First-principles data

[PBE0-D3(BJ)//ωB97X-D3(BJ)] gas-phase dissociative ionization e⁻ + ZrH(vinyl)3 → Zr(vinyl)3⁺ (rearranged) + H + 2 e⁻ (remark: not checked against measurements): thermochemical threshold at 0 K = 8.31 eV
[r²SCAN-D4//ωB97X-D3(BJ)] the gas-phase dissociative ionization e⁻ + Pt(CO)3(PMe3) → Pt(CO)3⁺ + PMe3 + 2 e⁻ (remark: not checked against measurements): thermochemical threshold at 0 K = 10.08 eV
[r²SCAN-D4//ωB97X-D3(BJ)] gas-phase DEA channel MoCl5(thf) + e⁻ → MoCl5⁻ + THF, thf: tetrahydrofuran (remark: not checked against measurements): thermochemical threshold at 0 K = -3.01 eV
[CCSD(T)//ωB97X-D3(BJ)] gas-phase dissociative electron attachment e⁻ + AlMe2(dmp) → AlMe(dmp)⁻ + CH3, dmp: 3-dimethylaminopropyl (remark: not checked against measurements): thermochemical threshold at 0 K = 3.37 eV
[PBE0-D3(BJ)//ωB97X-D3(BJ)] gas-phase dissociative ionization e⁻ + LaCp2(SH) → LaCp2⁺ + SH + 2 e⁻ (remark: not checked against measurements): thermochemical threshold at 0 K = 8.59 eV
[ωB97M-V//ωB97X-D3(BJ)] gas-phase ion-pair formation e⁻ + Pt(CO)3(PMe3) → Pt(CO)2(PMe3)⁻ + CO⁺ + e⁻ (remark: not checked against measurements): thermochemical threshold at 0 K = 14.49 eV
[ωB97M-V//ωB97X-D3(BJ)] the gas-phase dissociative ionization e⁻ + Zn(dmp)2 → Zn(dmp) + dmp⁺ (rearranged) + 2 e⁻, dmp: 3-dimethylaminopropyl (remark: not checked against measurements): thermochemical threshold at 0 K = 8.33 eV
[PBE0-D3(BJ)//ωB97X-D3(BJ)] gas-phase dissociative electron attachment e⁻ + BMe2(acac) → BMe(acac)⁻ + CH3, acac: acetylacetonato (remark: not checked against measurements): thermochemical threshold at 0 K = 2.35 eV